transition-state theory on HSE06-D3(BJ)//r2SCAN+rVV10 with a ωB97M-V cluster correction run on α-quartz SiO2(10-10) with a vicinal silanol density of 7.6 nm⁻², etch step (*O)2Si(OH)2 + H2O(g) → (*O)Si(OH)3 + *OH (H2O breaking the Si-O back bond, with a neighbouring group of the surface as the proton's relay; once the site has reacted with 1 H2O), simulation cell of 1.31 nm² (remark: r2SCAN+rVV10 missed its lab check on barriers; a higher saddle may lie on the way) finished: log10 of the rate of crossing the barrier in s⁻¹ (from the gas at 1 Torr, per free site, 25 °C) = -18.5, log10 of the rate of crossing the barrier in s⁻¹ (from the gas at 1 Torr, per free site, 250 °C) = -10.2, log10 of the rate of crossing the barrier in s⁻¹ (from the gas at 1 Torr, per free site, 600 °C) = -5.7, log10 of the rate constant of crossing the barrier in s⁻¹ (from the adsorbed state, 25 °C) = -16.9, log10 of the rate constant of crossing the barrier in s⁻¹ (from the adsorbed state, 250 °C) = -4.8, log10 of the rate constant of crossing the barrier in s⁻¹ (from the adsorbed state, 600 °C) = 1.7
transition-state theory on RPBE//r2SCAN+rVV10 run on bare rutile GeO2(110), etch step CF3I(g) → CF3 (on 1 O) + I (on 1 Ge) (CF3I breaking its C-I bond), 1.07 nm² cell (remark: not checked against measurements; sensitive to the slab's thickness) finished: log10 of the rate of crossing the barrier in s⁻¹ (from the gas at 1 Torr, per free site, 25 °C) = -34.9, log10 of the rate of crossing the barrier in s⁻¹ (from the gas at 1 Torr, per free site, 250 °C) = -19.4, log10 of the rate of crossing the barrier in s⁻¹ (from the gas at 1 Torr, per free site, 600 °C) = -10.9
transition-state theory on ωB97M-V//r2SCAN+rVV10 run on amorphous Ta2O5 surface with an OH density of 4.7 nm⁻², reaction O-Zr(NMe2)3* + H2O → O-Zr(NMe2)2(OH)* + HNMe2 (co-reactant's ligand exchange; following O-H* + Zr(NMe2)4 → O-Zr(NMe2)3* + HNMe2; the grafted Zr is bonded to two O and one OH of the surface), A = 1.27 nm² per surface cell (remark: r2SCAN+rVV10 missed its lab check on barriers; a higher saddle may lie on the way; one patch of a glass that a learned potential made; the reference surface relaxed to a lower form; the starting fragment isn't quite the equation's) finished: log10 of the rate of crossing the barrier in s⁻¹ (from the gas at 1 Torr, per free site, 100 °C) = -0.3, log10 of the rate of crossing the barrier in s⁻¹ (from the gas at 1 Torr, per free site, 200 °C) = 0.2, log10 of the rate of crossing the barrier in s⁻¹ (from the gas at 1 Torr, per free site, 300 °C) = 0.6, log10 of the rate of crossing the barrier in s⁻¹ (from the gas at 1 Torr, per free site, 400 °C) = 0.9, log10 of the rate constant of crossing the barrier in s⁻¹ (from the adsorbed state, 100 °C) = 0.9, log10 of the rate constant of crossing the barrier in s⁻¹ (from the adsorbed state, 200 °C) = 3.3
transition-state theory on HSE06-D3(BJ)//r2SCAN+rVV10 with a ωB97M-V cluster correction run on Si(111), with one H on each top Si atom, etch step (*Si)GeBr3 + HBr(g) → *SiH + GeBr4(g) (HBr breaking the last Ge-Si back bond), 1.15 nm² cell (remark: r2SCAN+rVV10 missed its lab check on barriers) finished: log10 of the rate of crossing the barrier in s⁻¹ (from the gas at 1 Torr, per free site, 25 °C) = -36.2, log10 of the rate of crossing the barrier in s⁻¹ (from the gas at 1 Torr, per free site, 250 °C) = -19.4, log10 of the rate of crossing the barrier in s⁻¹ (from the gas at 1 Torr, per free site, 600 °C) = -10.3, log10 of the rate constant of crossing the barrier in s⁻¹ (from the adsorbed state, 25 °C) = -30.8, log10 of the rate constant of crossing the barrier in s⁻¹ (from the adsorbed state, 250 °C) = -12.4, log10 of the rate constant of crossing the barrier in s⁻¹ (from the adsorbed state, 600 °C) = -2.6
transition-state theory on RPBE//r2SCAN+rVV10 run on clean AlAs(001) with the c(4×4)β reconstruction, reaction H2(g) → H* + H* (dissociative adsorption) at the two atoms of one dimer (bare As and bare As), dimer at the centre of its block, simulation cell of 1.28 nm² (remark: r2SCAN+rVV10 missed its lab check on barriers) finished: log10 of the rate of crossing the barrier in s⁻¹ (from the gas at 1 Torr, per free site, 400 °C) = -12.4, log10 of the rate of crossing the barrier in s⁻¹ (from the gas at 1 Torr, per free site, 550 °C) = -9.4, log10 of the rate of crossing the barrier in s⁻¹ (from the gas at 1 Torr, per free site, 700 °C) = -7.3
transition-state theory on rev-vdW-DF2//r2SCAN+rVV10 run on monolayer h-BN, reaction NH3 → NH2* + H* (dissociative adsorption), in-plane supercell area of 1.35 nm² (remark: r2SCAN+rVV10 missed its lab check on barriers) finished: log10 of the rate of crossing the barrier in s⁻¹ (from the gas at 1 Torr, per free site, 100 °C) = -18.8, log10 of the rate of crossing the barrier in s⁻¹ (from the gas at 1 Torr, per free site, 200 °C) = -14.4, log10 of the rate of crossing the barrier in s⁻¹ (from the gas at 1 Torr, per free site, 300 °C) = -11.6, log10 of the rate of crossing the barrier in s⁻¹ (from the gas at 1 Torr, per free site, 400 °C) = -9.6, log10 of the rate constant of crossing the barrier in s⁻¹ (from the adsorbed state, 100 °C) = -12.9
transition-state theory on rev-vdW-DF2//r2SCAN+rVV10 run on HfF4(100), ligand transfer F* + WCl6 → Cl* + WFCl5, which hands Cl to a top Hf atom (originally bonded to 6 F), 1.52 nm² cell (remark: r2SCAN+rVV10 missed its lab check on barriers) finished: log10 of the rate of crossing the barrier in s⁻¹ (from the gas at 1 Torr, per free site, 150 °C) = -3.0, log10 of the rate of crossing the barrier in s⁻¹ (from the gas at 1 Torr, per free site, 250 °C) = -2.4, log10 of the rate of crossing the barrier in s⁻¹ (from the gas at 1 Torr, per free site, 350 °C) = -2.0, log10 of the rate constant of crossing the barrier in s⁻¹ (from the adsorbed state, 150 °C) = 2.6, log10 of the rate constant of crossing the barrier in s⁻¹ (from the adsorbed state, 250 °C) = 4.5, log10 of the rate constant of crossing the barrier in s⁻¹ (from the adsorbed state, 350 °C) = 5.7
transition-state theory on r2SCAN+rVV10 run on 2×1-reconstructed Ge(001), otherwise H-terminated, reaction SiH3Cl(g) → SiH3* + Cl* (dissociative adsorption; SiH3 goes to the Ge atom and Cl to the Sn atom) at the two atoms of one dimer (bare Ge and bare Sn), A = 2.56 nm² per surface cell (remark: this method missed its lab check on barriers; a lower path may exist) finished: log10 of the rate of crossing the barrier in s⁻¹ (from the gas at 1 Torr, per free site, 300 °C) = 0.0, log10 of the rate of crossing the barrier in s⁻¹ (from the gas at 1 Torr, per free site, 400 °C) = 0.4, log10 of the rate of crossing the barrier in s⁻¹ (from the gas at 1 Torr, per free site, 500 °C) = 0.6, log10 of the rate constant of crossing the barrier in s⁻¹ (from the adsorbed state, 300 °C) = 7.0, log10 of the rate constant of crossing the barrier in s⁻¹ (from the adsorbed state, 400 °C) = 7.8, log10 of the rate constant of crossing the barrier in s⁻¹ (from the adsorbed state, 500 °C) = 8.4
transition-state theory on r2SCAN+rVV10 run on bare wurtzite ZnO(10-10), reaction H2 → H* + H* (dissociative adsorption), in-plane supercell area of 1.34 nm² (remark: this method missed its lab check on barriers) finished: log10 of the rate of crossing the barrier in s⁻¹ (from the gas at 1 Torr, per free site, 100 °C) = 3.7, log10 of the rate of crossing the barrier in s⁻¹ (from the gas at 1 Torr, per free site, 200 °C) = 3.6, log10 of the rate of crossing the barrier in s⁻¹ (from the gas at 1 Torr, per free site, 300 °C) = 3.6, log10 of the rate of crossing the barrier in s⁻¹ (from the gas at 1 Torr, per free site, 400 °C) = 3.5, log10 of the rate constant of crossing the barrier in s⁻¹ (from the adsorbed state, 100 °C) = 9.9
transition-state theory on HSE06-D3(BJ)//r2SCAN+rVV10 with a ωB97M-V cluster correction run on (0001) surface of β-Si3N4 covered with NH2 (6.0 nm⁻²) and NH (6.0 nm⁻²), reaction N-H* + BMe3 → N-BMe2* + CH4 (first ligand exchange), in-plane supercell area of 1.50 nm² (remark: r2SCAN+rVV10 missed its lab check on barriers) finished: log10 of the rate of crossing the barrier in s⁻¹ (from the gas at 1 Torr, per free site, 100 °C) = -11.0, log10 of the rate of crossing the barrier in s⁻¹ (from the gas at 1 Torr, per free site, 200 °C) = -8.8, log10 of the rate of crossing the barrier in s⁻¹ (from the gas at 1 Torr, per free site, 300 °C) = -7.4, log10 of the rate of crossing the barrier in s⁻¹ (from the gas at 1 Torr, per free site, 400 °C) = -6.4, log10 of the rate constant of crossing the barrier in s⁻¹ (from the adsorbed state, 100 °C) = -7.8, log10 of the rate constant of crossing the barrier in s⁻¹ (from the adsorbed state, 200 °C) = -3.3
transition-state theory on HSE06-D3(BJ)//r2SCAN+rVV10 run on clean GaN(11-20), reaction C3H8(g) → CH(CH3)2* + H* (dissociative adsorption; CH(CH3)2 goes to the Ga atom and H to the N atom) at two bonded surface atoms (bare Ga and bare N), 1.14 nm² cell (remark: r2SCAN+rVV10 missed its lab check on barriers; a lower path may exist) finished: log10 of the rate of crossing the barrier in s⁻¹ (from the gas at 1 Torr, per free site, 700 °C) = -3.4, log10 of the rate of crossing the barrier in s⁻¹ (from the gas at 1 Torr, per free site, 900 °C) = -2.4, log10 of the rate of crossing the barrier in s⁻¹ (from the gas at 1 Torr, per free site, 1100 °C) = -1.6, log10 of the rate constant of crossing the barrier in s⁻¹ (from the adsorbed state, 700 °C) = 4.3, log10 of the rate constant of crossing the barrier in s⁻¹ (from the adsorbed state, 900 °C) = 5.7, log10 of the rate constant of crossing the barrier in s⁻¹ (from the adsorbed state, 1100 °C) = 6.7
transition-state theory on r2SCAN+rVV10 run on a-Si2N2O with coverages of 1.7 nm⁻² for NH2, 3.4 nm⁻² for OH and 3.4 nm⁻² for NH, etch step (*N)(*O)2SiF + HCl(g) → (*N)(*O)SiClF + *OH (HCl breaking the Si-O back bond), reacting Si with initial Si–F 1.59 Å, Si–O 1.62 and 1.62 Å and Si–N 1.70 Å, 1.62 Å bond cleaved, 1.18 nm² supercell (remark: this method missed its lab check on barriers; its edge-sharing tetrahedra may be unusually reactive; one patch of a glass that a learned potential made; one site of one small amorphous model; the surface is metastable, as it has a lower form) finished: log10 of the rate of crossing the barrier in s⁻¹ (from the gas at 1 Torr, per free site, 25 °C) = -8.7, log10 of the rate of crossing the barrier in s⁻¹ (from the gas at 1 Torr, per free site, 250 °C) = -4.1, log10 of the rate of crossing the barrier in s⁻¹ (from the gas at 1 Torr, per free site, 600 °C) = -1.5
transition-state theory on RPBE//r2SCAN+rVV10 run on β-Ga2O3(010), hydroxylated, terminal OH 5.8 nm⁻², bridging OH 5.8 nm⁻², reaction O-GaEt2* + O3 → O-GaEt(CH2CH2-OOOH)* (oxidant's insertion; following O-H* + GaEt3 → O-GaEt2* + C2H6; the grafted Ga is bonded to one O and one OH of the surface), A = 1.37 nm² per surface cell (remark: not checked against measurements; a higher saddle may lie on the way; a lower path may exist; one determinant describes ozone poorly) finished: log10 of the rate of crossing the barrier in s⁻¹ (from the gas at 1 Torr, per free site, 200 °C) = -2.4, log10 of the rate of crossing the barrier in s⁻¹ (from the gas at 1 Torr, per free site, 300 °C) = -1.6, log10 of the rate of crossing the barrier in s⁻¹ (from the gas at 1 Torr, per free site, 400 °C) = -1.0
transition-state theory on rev-vdW-DF2//r2SCAN+rVV10 run on hydroxylated rutile-phase SnO2(110) bearing 4.7 terminal and 4.7 bridging OH groups per nm², reaction O-InMe(dmp)* + H2O → O-In(OH)(dmp)* + CH4 (co-reactant's ligand exchange; following O-H* + InMe2(dmp) → O-InMe(dmp)* + CH4; the grafted In is bonded to two OH of the surface; dmp = 3-dimethylaminopropyl), A = 1.29 nm² per surface cell (remark: r2SCAN+rVV10 missed its lab check on barriers; a higher saddle may lie on the way; a lower path may exist; sensitive to the slab's thickness) finished: log10 of the rate of crossing the barrier in s⁻¹ (from the gas at 1 Torr, per free site, 100 °C) = -8.8, log10 of the rate of crossing the barrier in s⁻¹ (from the gas at 1 Torr, per free site, 200 °C) = -6.5, log10 of the rate of crossing the barrier in s⁻¹ (from the gas at 1 Torr, per free site, 300 °C) = -5.0, log10 of the rate of crossing the barrier in s⁻¹ (from the gas at 1 Torr, per free site, 400 °C) = -3.9, log10 of the rate constant of crossing the barrier in s⁻¹ (from the adsorbed state, 100 °C) = -6.4, log10 of the rate constant of crossing the barrier in s⁻¹ (from the adsorbed state, 200 °C) = -2.4
transition-state theory on rev-vdW-DF2//r2SCAN+rVV10 run on LiF(100), ligand transfer F* + SiI4 → I* + SiFI3, which hands I to a top Li atom (originally bonded to 5 F), surface area of 1.18 nm² per cell (remark: r2SCAN+rVV10 missed its lab check on barriers; the products lie above the transition state) finished: log10 of the rate of crossing the barrier in s⁻¹ (from the gas at 1 Torr, per free site, 150 °C) = -8.5, log10 of the rate of crossing the barrier in s⁻¹ (from the gas at 1 Torr, per free site, 250 °C) = -6.9, log10 of the rate of crossing the barrier in s⁻¹ (from the gas at 1 Torr, per free site, 350 °C) = -5.7, log10 of the rate constant of crossing the barrier in s⁻¹ (from the adsorbed state, 150 °C) = 0.1, log10 of the rate constant of crossing the barrier in s⁻¹ (from the adsorbed state, 250 °C) = 2.5, log10 of the rate constant of crossing the barrier in s⁻¹ (from the adsorbed state, 350 °C) = 4.1
transition-state theory on RPBE//r2SCAN+rVV10 run on clean (100) surface of NiO, etch step CF3I(g) → CF3 (near the surface, with no covalent bond to it) + I (on 2 Ni) (CF3I breaking its C-I bond), surface area of 1.38 nm² per cell (remark: not checked against measurements; a structure isn't fully relaxed; no Hubbard U) finished: log10 of the rate of crossing the barrier in s⁻¹ (from the gas at 1 Torr, per free site, 25 °C) = -18.5, log10 of the rate of crossing the barrier in s⁻¹ (from the gas at 1 Torr, per free site, 250 °C) = -9.7, log10 of the rate of crossing the barrier in s⁻¹ (from the gas at 1 Torr, per free site, 600 °C) = -4.8
transition-state theory on HSE06-D3(BJ)//r2SCAN+rVV10 run on bare (001) surface of monoclinic ZrO2, etch step CF4(g) → CF3 (on 1 O and 1 Zr) + F (on 2 Zr) (CF4 breaking its C-F bond), simulation cell of 1.07 nm² (remark: not checked against measurements; the surface is metastable, as it has a lower form) finished: log10 of the rate of crossing the barrier in s⁻¹ (from the gas at 1 Torr, per free site, 25 °C) = -26.4, log10 of the rate of crossing the barrier in s⁻¹ (from the gas at 1 Torr, per free site, 250 °C) = -14.2, log10 of the rate of crossing the barrier in s⁻¹ (from the gas at 1 Torr, per free site, 600 °C) = -7.5, log10 of the rate constant of crossing the barrier in s⁻¹ (from the adsorbed state, 25 °C) = -19.4, log10 of the rate constant of crossing the barrier in s⁻¹ (from the adsorbed state, 250 °C) = -5.9, log10 of the rate constant of crossing the barrier in s⁻¹ (from the adsorbed state, 600 °C) = 1.4
transition-state theory on RPBE//r2SCAN+rVV10 run on clean copper (110) surface, reaction H2 → H* + H* (dissociative adsorption), A = 1.08 nm² per surface cell (remark: r2SCAN+rVV10 missed its lab check on barriers) finished: log10 of the rate of crossing the barrier in s⁻¹ (from the gas at 1 Torr, per free site, 100 °C) = -5.3, log10 of the rate of crossing the barrier in s⁻¹ (from the gas at 1 Torr, per free site, 200 °C) = -3.3, log10 of the rate of crossing the barrier in s⁻¹ (from the gas at 1 Torr, per free site, 300 °C) = -2.0, log10 of the rate of crossing the barrier in s⁻¹ (from the gas at 1 Torr, per free site, 400 °C) = -1.0
transition-state theory on RPBE//r2SCAN+rVV10 run on (110)-oriented germanium in which every top surface atom carries one H atom, etch step (*Ge)(*GeH)2Ge• + CH3F(g) → (*Ge)(*GeH)2GeF + CH3(g) (the dangling bond taking F from CH3F), simulation cell of 1.36 nm² (remark: r2SCAN+rVV10 missed its lab check on barriers; semilocal DFT tends to lower or remove radicals' barriers) finished: log10 of the rate of crossing the barrier in s⁻¹ (from the gas at 1 Torr, per free site, 25 °C) = -13.7, log10 of the rate of crossing the barrier in s⁻¹ (from the gas at 1 Torr, per free site, 250 °C) = -6.1, log10 of the rate of crossing the barrier in s⁻¹ (from the gas at 1 Torr, per free site, 600 °C) = -1.8
transition-state theory on RPBE//r2SCAN+rVV10 run on amorphous HfO2 surface with an OH density of 6.7 nm⁻², reaction O-H* + ZnEt2 → O-ZnEt* + C2H6 (first ligand exchange), A = 1.19 nm² per surface cell (remark: r2SCAN+rVV10 missed its lab check on barriers; one patch of a glass that a learned potential made) finished: log10 of the rate of crossing the barrier in s⁻¹ (from the gas at 1 Torr, per free site, 100 °C) = -10.7, log10 of the rate of crossing the barrier in s⁻¹ (from the gas at 1 Torr, per free site, 200 °C) = -8.5, log10 of the rate of crossing the barrier in s⁻¹ (from the gas at 1 Torr, per free site, 300 °C) = -7.0, log10 of the rate of crossing the barrier in s⁻¹ (from the gas at 1 Torr, per free site, 400 °C) = -6.0
transition-state theory on RPBE//r2SCAN+rVV10 run on clean (110) surface of GaP, etch step HF(g) → F (on 1 Ga) + H (on 1 P) (HF splitting its H-F bond, starting over Ga and P), surface area of 1.25 nm² per cell (remark: not checked against measurements) finished: log10 of the rate of crossing the barrier in s⁻¹ (from the gas at 1 Torr, per free site, 600 °C) = 3.6, log10 of the rate constant of crossing the barrier in s⁻¹ (from the adsorbed state, 25 °C) = 11.2, log10 of the rate constant of crossing the barrier in s⁻¹ (from the adsorbed state, 250 °C) = 11.7
transition-state theory on ωB97M-V//r2SCAN+rVV10 run on otherwise hydrogen-covered (0001) face of 4H-SiC with bilayer steps, reaction H(g) + CH3* → CH4(g) (abstraction by a radical) at a surface C atom at a step's edge, neighbouring C capped by H, 2.62 nm² simulation cell (remark: r2SCAN+rVV10 missed its lab check on barriers) finished: log10 of the rate of crossing the barrier in s⁻¹ (from the gas at 1 Torr, per free site, 1100 °C) = 0.9, log10 of the rate of crossing the barrier in s⁻¹ (from the gas at 1 Torr, per free site, 1350 °C) = 1.6, log10 of the rate of crossing the barrier in s⁻¹ (from the gas at 1 Torr, per free site, 1600 °C) = 2.1
transition-state theory on HSE06-D3(BJ)//r2SCAN+rVV10 run on monolayer MoS2 with top-side S vacancies at one per 16 top S sites, etch step CH3Cl(g) → CH3 (near the surface, with no covalent bond to it) + Cl (on 3 Mo) (CH3Cl breaking its C-Cl bond), simulation cell of 1.40 nm² (remark: not checked against measurements) finished: log10 of the rate of crossing the barrier in s⁻¹ (from the gas at 1 Torr, per free site, 25 °C) = -4.5, log10 of the rate of crossing the barrier in s⁻¹ (from the gas at 1 Torr, per free site, 250 °C) = -1.5, log10 of the rate of crossing the barrier in s⁻¹ (from the gas at 1 Torr, per free site, 600 °C) = 0.3, log10 of the rate constant of crossing the barrier in s⁻¹ (from the adsorbed state, 25 °C) = -1.3, log10 of the rate constant of crossing the barrier in s⁻¹ (from the adsorbed state, 250 °C) = 3.9, log10 of the rate constant of crossing the barrier in s⁻¹ (from the adsorbed state, 600 °C) = 6.7
transition-state theory on RPBE//r2SCAN+rVV10 run on (100)-oriented β-ZrF4 surface, ligand transfer F* + SiFCl3 → Cl* + SiF2Cl2, which hands Cl to a top Zr atom (originally bonded to 6 F), surface area of 1.54 nm² per cell (remark: r2SCAN+rVV10 missed its lab check on barriers) finished: log10 of the rate of crossing the barrier in s⁻¹ (from the gas at 1 Torr, per free site, 150 °C) = -21.6, log10 of the rate of crossing the barrier in s⁻¹ (from the gas at 1 Torr, per free site, 250 °C) = -17.5, log10 of the rate of crossing the barrier in s⁻¹ (from the gas at 1 Torr, per free site, 350 °C) = -14.7
transition-state theory on r2SCAN+rVV10 run on Si0.5Ge0.5(100), OH-terminated Si and H-terminated Ge in each dimer, on alternate sides of the row, etch step (*GeH)(*Si)2Si(OH) + HCl(g) → (*GeH)(*Si)SiCl(OH) + *SiH (HCl breaking the Si-Si back bond), site Si initially bonded to O (1.66 Å), Si (2.35 Å), Si (2.37 Å) and Ge (2.47 Å), 1.22 nm² cell (remark: this method missed its lab check on barriers; a lower path may exist; one random arrangement of the alloy) finished: log10 of the rate of crossing the barrier in s⁻¹ (from the gas at 1 Torr, per free site, 25 °C) = -14.0, log10 of the rate of crossing the barrier in s⁻¹ (from the gas at 1 Torr, per free site, 250 °C) = -6.8, log10 of the rate of crossing the barrier in s⁻¹ (from the gas at 1 Torr, per free site, 600 °C) = -2.9, log10 of the rate constant of crossing the barrier in s⁻¹ (from the adsorbed state, 25 °C) = -11.6, log10 of the rate constant of crossing the barrier in s⁻¹ (from the adsorbed state, 250 °C) = -1.3, log10 of the rate constant of crossing the barrier in s⁻¹ (from the adsorbed state, 600 °C) = 4.3
transition-state theory on RPBE//r2SCAN+rVV10 run on amorphous InGaZnO4 surface with an OH density of 6.9 nm⁻², reaction O-SnBr3* + H2O → O-SnBr2(OH)* + HBr (co-reactant's ligand exchange; following O-H* + SnBr4 → O-SnBr3* + HBr; the grafted Sn is bonded to three O of the surface), A = 1.16 nm² per surface cell (remark: r2SCAN+rVV10 missed its lab check on barriers; a lower path may exist; one patch of a glass that a learned potential made; other bonds change too; the barrier may be largely the molecule's release from another site; the saddle may be that of another motion; this method's largest rise lies between other states) finished: log10 of the rate of crossing the barrier in s⁻¹ (from the gas at 1 Torr, per free site, 200 °C) = -4.7, log10 of the rate of crossing the barrier in s⁻¹ (from the gas at 1 Torr, per free site, 300 °C) = -3.4, log10 of the rate of crossing the barrier in s⁻¹ (from the gas at 1 Torr, per free site, 400 °C) = -2.4, log10 of the rate constant of crossing the barrier in s⁻¹ (from the adsorbed state, 100 °C) = -3.4, log10 of the rate constant of crossing the barrier in s⁻¹ (from the adsorbed state, 200 °C) = 0.2, log10 of the rate constant of crossing the barrier in s⁻¹ (from the adsorbed state, 300 °C) = 2.5
transition-state theory on ωB97M-V//r2SCAN+rVV10 run on bare (001) surface of monoclinic WO3, reaction TiCl4 → TiCl3* + Cl* (dissociative adsorption), A = 1.08 nm² per surface cell (remark: r2SCAN+rVV10 missed its lab check on barriers) finished: log10 of the rate of crossing the barrier in s⁻¹ (from the gas at 1 Torr, per free site, 400 °C) = 4.0, log10 of the rate constant of crossing the barrier in s⁻¹ (from the adsorbed state, 100 °C) = 6.2, log10 of the rate constant of crossing the barrier in s⁻¹ (from the adsorbed state, 200 °C) = 7.5, log10 of the rate constant of crossing the barrier in s⁻¹ (from the adsorbed state, 300 °C) = 8.4, log10 of the rate constant of crossing the barrier in s⁻¹ (from the adsorbed state, 400 °C) = 9.0
transition-state theory on HSE06-D3(BJ)//r2SCAN+rVV10 run on otherwise clean GaSb(110) surface, reaction H2(g) + CH3* → H* + CH4(g) (exchange with a surface group; the molecule's H atom bonds to the surface group's C atom, and the rest of the molecule stays on the surface) at a surface Ga atom, neighbouring Sb capped by H, 1.58 nm² simulation cell (remark: not checked against measurements) finished: log10 of the rate of crossing the barrier in s⁻¹ (from the gas at 1 Torr, per free site, 400 °C) = -7.3, log10 of the rate of crossing the barrier in s⁻¹ (from the gas at 1 Torr, per free site, 550 °C) = -5.3, log10 of the rate of crossing the barrier in s⁻¹ (from the gas at 1 Torr, per free site, 700 °C) = -4.0
transition-state theory on r2SCAN+rVV10 run on H-saturated diamond(111), reaction SiH3(g) + H* → SiH4(g) (abstraction by a radical) at a surface C atom, A = 0.88 nm² per surface cell (remark: this method missed its lab check on barriers) finished: log10 of the rate of crossing the barrier in s⁻¹ (from the gas at 1 Torr, per free site, 700 °C) = 2.6, log10 of the rate of crossing the barrier in s⁻¹ (from the gas at 1 Torr, per free site, 900 °C) = 3.0, log10 of the rate of crossing the barrier in s⁻¹ (from the gas at 1 Torr, per free site, 1100 °C) = 3.4
transition-state theory on r2SCAN+rVV10 run on bare InP(110), etch step CH3F(g) → CH3 (on 1 P) + F (on 1 In) (CH3F breaking its C-F bond), 1.47 nm² cell (remark: not checked against measurements) finished: log10 of the rate of crossing the barrier in s⁻¹ (from the gas at 1 Torr, per free site, 25 °C) = -1.2, log10 of the rate of crossing the barrier in s⁻¹ (from the gas at 1 Torr, per free site, 250 °C) = 0.1, log10 of the rate of crossing the barrier in s⁻¹ (from the gas at 1 Torr, per free site, 600 °C) = 1.0, log10 of the rate constant of crossing the barrier in s⁻¹ (from the adsorbed state, 25 °C) = 1.3, log10 of the rate constant of crossing the barrier in s⁻¹ (from the adsorbed state, 250 °C) = 5.7, log10 of the rate constant of crossing the barrier in s⁻¹ (from the adsorbed state, 600 °C) = 8.0
transition-state theory on RPBE//r2SCAN+rVV10 run on five-coordinate site of α-AlF3(01-12), ligand transfer F* + SiHCl(CH3)2 → H* + SiFCl(CH3)2, which hands H to a top Al atom (originally bonded to 5 F), surface area of 1.92 nm² per cell (remark: r2SCAN+rVV10 missed its lab check on barriers; a lower path may exist) finished: log10 of the rate of crossing the barrier in s⁻¹ (from the gas at 1 Torr, per free site, 150 °C) = -28.3, log10 of the rate of crossing the barrier in s⁻¹ (from the gas at 1 Torr, per free site, 250 °C) = -23.0, log10 of the rate of crossing the barrier in s⁻¹ (from the gas at 1 Torr, per free site, 350 °C) = -19.3
transition-state theory on rev-vdW-DF2//r2SCAN+rVV10 run on TiN(111), with a full layer of NH in the places of the next N, reaction N-TiBr3* + NH3 → N-TiBr2(NH2)* + HBr (co-reactant's ligand exchange; following N-H* + TiBr4 → N-TiBr3* + HBr; the grafted Ti is bonded to one N and two NH of the surface), 0.93 nm² cell (remark: r2SCAN+rVV10 missed its lab check on barriers; a higher saddle may lie on the way; a lower path may exist; the products lie above the transition state) finished: log10 of the rate of crossing the barrier in s⁻¹ (from the gas at 1 Torr, per free site, 100 °C) = -9.9, log10 of the rate of crossing the barrier in s⁻¹ (from the gas at 1 Torr, per free site, 200 °C) = -7.2, log10 of the rate of crossing the barrier in s⁻¹ (from the gas at 1 Torr, per free site, 300 °C) = -5.5, log10 of the rate of crossing the barrier in s⁻¹ (from the gas at 1 Torr, per free site, 400 °C) = -4.2, log10 of the rate constant of crossing the barrier in s⁻¹ (from the adsorbed state, 100 °C) = -8.1, log10 of the rate constant of crossing the barrier in s⁻¹ (from the adsorbed state, 200 °C) = -3.8